formula, symmetry, system, functional, remark, ΔEf [eV per atom]
PdAg₅Pt₂Mg₄, "Cm, No. 8", -, MACE-MPA-0 (machine-learned potential), -, -0.36
Pt₄Ti₂ZrSi₄, "Imm2, No. 44", -, PET-OMat-S (machine-learned potential), -, -0.88
Co₄Ir₄NbTi₃, "Imm2, No. 44", -, SevenNet-0 (machine-learned potential), -, -0.49
Ga₄Ag₃InS₈, "P4/m, No. 83", -, hybrid DFT (HSE06), doubtful: it includes the strain energy of another functional's geometry, -0.54
GaIrYLa, "Amm2, No. 38", -, optB86b-vdW, doubtful: it includes the strain energy of another functional's geometry, -0.69
Bi₄ScSbTe₉, "Cm, No. 8", "nanosheet, 1 layer", rVV10, -, -0.27
RuTa₄, "I4/m, No. 87", -, DFT (r2SCAN), -, -0.25
β-Mn-type Al₂Mo₃C, -, -, DFT (PBEsol), -, -0.21
Cr₁₀WRe, "P-1, No. 2", -, DFT (r2SCAN), doubtful: the reference from which the result counts may be unsound, 0.24
BiTe₂, "C2/m, No. 12", "nanosheet, 1 layer", r2SCAN+rVV10, -, -0.03
SnZrS₄, "Pmn2₁, No. 31", -, DFT-LDA, doubtful: it includes the strain energy of another functional's geometry, -1.03
AgHg2GaSe4, Ama2, -, DFT (PBEsol), -, -0.30
TaSiTe, P4/nmm, "sheet, 1 layer", optB88-vdW, doubtful: it includes the strain energy of another functional's geometry, -0.23
ScPtGe, Pnma, -, PET-OMat-S (machine-learned potential), -, -1.06
V₂Nb₄TaN₇, "P-6m2, No. 187", -, PET-OMat-S (machine-learned potential), -, -1.13
TiNb2C2, C2/c, -, hybrid DFT (HSE06), doubtful: it includes the strain energy of another functional's geometry, -0.77
ZrV2Ga4, I4/mmm, -, DFT (PBEsol), -, -0.46
TlAlNi₃Y, "Imma, No. 74", -, hybrid DFT (HSE06), doubtful: it includes the strain energy of another functional's geometry, -0.32
Mo₂SSeTe₂, "Cm, No. 8", "nanosheet, 1 layer", r2SCAN+D3(BJ), -, -0.50
HgZnV₆N, "I4/mmm, No. 139", -, DFT (r2SCAN), -, -0.28
Pb₇MgSeS₇, "Cm, No. 8", -, DFT (r2SCAN), -, -0.77
CuPt₇Ni, "Imm2, No. 44", -, SevenNet-l3i5 (machine-learned potential), -, -0.04
Al₅Pd₂Ba, "Immm, No. 71", -, hybrid DFT (HSE06), doubtful: it includes the strain energy of another functional's geometry, -0.71
Mg3Zn2Sn, P4/mmm, -, hybrid DFT (HSE06), doubtful: it includes the strain energy of another functional's geometry, -0.05
CaLi₄Sb₂, "R-3m, No. 166", -, PET-MAD-S 1.6 (machine-learned potential), -, -0.89
Al₄Ti₂Y, "I4/mmm, No. 139", -, rMS-RPBEl, doubtful: it includes the strain energy of another functional's geometry, -0.43
AlNi₄, "Imma, No. 74", -, DFT (PBEsol), -, -0.28
Sc4RuZnGa2, R-3m, -, PET-OMat-S (machine-learned potential), -, -0.57
Ta7Fe6, R-3m, -, DFT (PBEsol), -, -0.22
IrRhCoNi, R3m, -, DFT (PBEsol), -, 0.07
PdCo₂Se₄, "C2/m, No. 12", -, DFT (PBEsol), -, -0.33
C15 Co₂Ti, "Fd-3m, No. 227", -, DFT (PBEsol), -, -0.35